DFT results

crystal & symmetry & system & functional & result \\
\hline
Br6 Ca2 Mn1 & - & 2D sheet & DFT (PBEsol) & IP 6.13 eV \\
CdSn4Se5 & I4/m & (110) surface, 13.2 Å film & TM & E$_{vac}$ − E$_{CBM}$ 3.71 eV \\